First-principles data

Within PBE, WMo (100) (Cmmm) (d_slab = 6.3 Å) is found to have a density of states within about 0.2 eV of the Fermi level of 1.215 states/eV per atom.